Computed values

* TaRuO4 (Cmmm), at p = 15 GPa: PW91 mean density of states in a window of roughly ±0.2 eV centred on E_F 0.567 states/eV per atom
* ordered TiSi0.5Ge0.5 (Pmmm), +1% isotropic strain within the (001) plane: SCAN mean density of states in a window of roughly ±0.2 eV centred on E_F 0.527 states/eV per atom
* V2Sn2Te5 (P-3m1): rVV10 mean density of states in a window of roughly ±0.2 eV centred on E_F 0.750 states/eV per atom, spin polarization around the Fermi energy 91.71 %, largest local magnetic moment (spin contribution) 2.091 μB
* In3Au2Pd (R3m), at p = 2 GPa: PBEsol mean density of states in a window of roughly ±0.2 eV centred on E_F 0.393 states/eV per atom
* PtMoWSi3 (Amm2), at the lattice parameters of WMoGeSi3: PBEsol mean density of states in a window of roughly ±0.2 eV centred on E_F 0.711 states/eV per atom
* V2HfO6 (C222), -1% isotropic strain within the (100) plane: vdW-DF-C09 mean density of states in a window of roughly ±0.2 eV centred on E_F 0.256 states/eV per atom, spin polarization around the Fermi energy 92.41 %, largest local magnetic moment (spin contribution) 0.917 μB
* Ti2ZrN3 (I4/mmm), -3% axial strain in the [100] direction: PBE mean density of states in a window of roughly ±0.2 eV centred on E_F 0.368 states/eV per atom
* body-centered cubic Pt: AM05 mean density of states in a window of roughly ±0.2 eV centred on E_F 0.958 states/eV per atom, mean Fermi speed 6.803 10⁵ m/s, energy relative to fcc 123.7 meV/atom
* Bi2Pd4ZrCa (R-3m), (0001) plane strained biaxially by +1.5%, remaining dimensions unchanged: PBE mean density of states in a window of roughly ±0.2 eV centred on E_F 0.262 states/eV per atom
* Ni4HfCaSi4 (C2/m), -1% axial strain in the [100] direction: PBE mean density of states in a window of roughly ±0.2 eV centred on E_F 0.586 states/eV per atom
* MoP (P-6m2): RPBE+SOC mean density of states in a window of roughly ±0.2 eV centred on E_F 0.384 states/eV per atom, mean Fermi speed 6.263 10⁵ m/s
* CoIrSi4 (R-3m), at p = 1.5 GPa: PBEsol mean density of states in a window of roughly ±0.2 eV centred on E_F 0.334 states/eV per atom
* BiPb2 (P6/mmm): RPBE+SOC (remark: doubtful) mean density of states in a window of roughly ±0.2 eV centred on E_F 0.793 states/eV per atom, mean Fermi speed 6.846 10⁵ m/s
* ordered Mg0.25Zn0.75Se (Pm-3m): MS2 (remark: doubtful) mean density of states in a window of roughly ±0.2 eV centred on E_F 0.179 states/eV per atom
* CeTe3, two-dimensional crystal: LDA (remark: doubtful) mean density of states in a window of roughly ±0.2 eV centred on E_F 1.606 states/eV per atom, spin polarization around the Fermi energy 79.56 %
* Sn4As3 (R-3m), +3.6% uniaxial strain along [1-100], other dimensions held: optB88-vdW (remark: doubtful) mean density of states in a window of roughly ±0.2 eV centred on E_F 0.398 states/eV per atom